Calculated properties

## InZr2C MAX phase [P63/mmc, hexagonal], r2SCAN structure
HSE06 + Boltzmann transport with a constant relaxation time results
remark: the same calculation in r2SCAN missed its lab check on Hall coefficients for a constant mean free path; the mean Hall coefficient's sign depends on the scattering that is assumed; so anisotropic that a polycrystal's value can lie far from the mean
ordinary R_H (B ∥ a, B → 0, 295 K): -4.49 ×10⁻¹⁰ m³/C
initial slope dρ_H/dB of the ordinary Hall resistivity at 295 K for B ∥ c (negative if electron-like): 2.44 ×10⁻¹⁰ m³/C
low-field ordinary Hall constant at 295 K, averaged over field directions (positive if hole-like): -2.18 ×10⁻¹⁰ m³/C

## cubic GaPdLi2 [F-43m, cubic]
RPBE + Boltzmann transport with electron-phonon scattering results
remark: the same calculation in r2SCAN missed its lab check on Hall coefficients for a constant mean free path
low-field ordinary Hall constant at 295 K (positive if hole-like): 0.883 ×10⁻¹⁰ m³/C
phonon-limited Hall mobility μ_H at 295 K: 9.1 cm²/(V s)

## OsO2 [Pa-3], r2SCAN structure
r²SCAN + Boltzmann transport with a constant mean free path results
remark: this method missed its lab check
low-field ordinary Hall constant at 295 K (positive if hole-like): 5.79 ×10⁻¹⁰ m³/C

## hexagonal ZnYGe [P63/mmc, hexagonal], r2SCAN structure
r²SCAN + Boltzmann transport with a constant relaxation time results
remark: this method missed its lab check on Hall coefficients for a constant mean free path; the mean Hall coefficient's sign depends on the scattering that is assumed
ordinary R_H (B ∥ a, B → 0, 295 K): 1.85 ×10⁻¹⁰ m³/C
initial slope dρ_H/dB of the ordinary Hall resistivity at 295 K for B ∥ c (negative if electron-like): 4.57 ×10⁻¹⁰ m³/C
low-field ordinary Hall constant at 295 K, averaged over field directions (positive if hole-like): 2.76 ×10⁻¹⁰ m³/C